Calculated properties

According to r²SCAN+rVV10, Bi<sub>2</sub>Be<sub>3</sub>Cl<sub>12</sub>(201) surface in Amm2 (remark: perhaps lowered by a distortion) has a specific surface energy of 0.2 J/m2. At the r²SCAN+rVV10 level, Ag<sub>3</sub>CuTeS(110) surface in I2<sub>1</sub>3 shows a specific surface energy of 0.4 J/m2. At the r²SCAN level, the (310) surface of Be2CO4 in I-42d shows a specific surface energy of 1.0 J/m2. At the r²SCAN level, L1₁-ordered PtCu(01-12) surface shows a specific surface energy of 1.7 J/m2. According to r²SCAN+rVV10, the (001) surface of Hf9Ta10O16H13 in I-4m2 has a specific surface energy of 1.8 J/m2. At the r²SCAN level, Zr<sub>3</sub>S(100) surface in Cm shows a specific surface energy of 1.5 J/m2. At the r²SCAN level, CrGa(210) surface in Pnma shows a specific surface energy of 1.1 J/m2. According to r²SCAN+rVV10, SrPbAs<sub>2</sub>(001) surface in I-42d (remark: perhaps lowered by a distortion) has a specific surface energy of 0.3 J/m2. According to r²SCAN, CoNi<sub>4</sub>Pt(151) surface in Cmmm has a specific surface energy of 2.2 J/m2. According to r²SCAN, the (110) surface of RbK3Si4 in P-43n has a specific surface energy of 0.3 J/m2. At the r²SCAN+rVV10 level, NbVSe<sub>6</sub>(201) surface in Pm shows a specific surface energy of 0.2 J/m2. At the r²SCAN level, Cs<sub>3</sub>AuO(11-20) surface in P6<sub>3</sub>/mmc shows a specific surface energy of 0.1 J/m2. According to r²SCAN, ordered Mg<sub>0.5</sub>Zn<sub>0.5</sub>S(110) surface in I-42d has a specific surface energy of 0.6 J/m2. At the GGA-PBEsol level, Fe<sub>4</sub>CoB<sub>3</sub>(105) surface in I4/mcm shows a specific surface energy of 3.3 J/m2. According to r²SCAN, the (010) surface of Ca3TbAlTi3O12 in Pc has a specific surface energy of 1.3 J/m2. At the r²SCAN level, CuMg<sub>2</sub>AlTe<sub>4</sub>(101) surface in I-4 shows a specific surface energy of 0.5 J/m2.